## CaMg2Au (Cmcm)
r²SCAN results
average phonon frequency of the Ca atoms: 146 cm⁻¹
average phonon frequency of the Mg atoms: 197 cm⁻¹
average phonon frequency of the Au atoms: 71 cm⁻¹

## ordered MgTe0.2Se0.8 (P3m1)
r2SCAN+rVV10 results
average phonon frequency of the Mg atoms: 245 cm⁻¹
average phonon frequency of the Te atoms: 97 cm⁻¹
average phonon frequency of the Se atoms: 131 cm⁻¹